DFT results

According to r2SCAN meta-GGA, the Zn-Ga-Al compound Zn3Ga12Al in P-1 has a V_zz(Al) of -2.24 ×10²¹ V/m², an asymmetry parameter of the electric field gradient at Al of 0.02, a magnitude of the Al quadrupole coupling constant of 7.93 MHz and a highest zero-field quadrupole resonance frequency of the Al nuclei of 2.38 MHz.